Computed values

[HSE06] β-K2CO3 (C2/c), interstitial Cu: trap level Et − Ev (+/−) = 3.87 eV, trap depth Ec − Et (+/−) = 1.92 eV